Computed values

Sn3Pt2S10 (P-3m1), neutral tin self-interstitial, cell size N_atoms = 45 by r2SCAN+D3(BJ) (remark: doubtful: the cells may differ in a second way, such as a distortion that only some of them made, so their differences needn't come from the stated change) -> maximum host-atom displacement 1.745 Å
Ga2TeSe (P-1), cadmium dopant on a gallium site (site 3 of 4), site fraction 1/16 by r2SCAN+D3(BJ) (remark: doubtful: the moment doesn't fit the electron count, so bands are partly filled on this k-mesh) -> net magnetic moment of the simulation cell (spin only) 0.556 Bohr magnetons, largest atomic spin magnetic moment 0.037 Bohr magnetons